Calculated properties

* Ti2HfCN2 (P3m1): r²SCAN heat of formation -1.7 eV/atom
* LaYGa2O6 (P4/mmm): MACE-MPA-0 (machine-learned potential) heat of formation -2.7 eV/atom